First-principles data

La2Cu4AuSn3 (space group P-4m2) by r²SCAN -> mean Bader charge (La) 1.55 e, mean Bader charge (Cu) -0.33 e, mean Bader charge (Au) -0.82 e, mean Bader charge (Sn) -0.33 e
Ba5AgSi2 (space group I4/mcm) by r²SCAN -> magnetisation 0.017 T, spin polarisation at Fermi level -22 %
Pd2PtAu (space group R3m) by r²SCAN -> magnetic moment 0.21 μB/atom
LiGeBr3 (space group R3c) by r2SCAN + SOC -> valence spin splitting 13 meV, valence spin splitting coefficient α 0.27 eV Å, conduction spin splitting 24 meV, conduction spin splitting coefficient α 0.26 eV Å
Mg2Sb (space group P4/nmm) by r²SCAN -> states at the Fermi level 0.37 per eV per atom
Tl2SnF6 (space group P-3m1), 119Sn Mössbauer parameters by r²SCAN -> isomer shift against CaSnO3 or SnO2 (Sn) -0.22 mm/s, quadrupole splitting (Sn) -0.22 mm/s, field gradient Vzz (Sn) 2.62 ×10²¹ V/m², field gradient's asymmetry (Sn) 0.00
Ag7Te (space group Fm-3m) by r²SCAN -> field gradient Vzz (Te) 0.00 ×10²¹ V/m²
Mg2NiSn2 (space group C2/m) by r²SCAN -> plasma frequency 4.72 eV, rms Fermi velocity 6.89 ×10⁵ m/s, resistivity times mean free path 16.4 ×10⁻¹⁶ Ω m², lowest plasma frequency 3.50 eV, highest plasma frequency 5.42 eV, resistivity times mean free path along best axis 13.0 ×10⁻¹⁶ Ω m²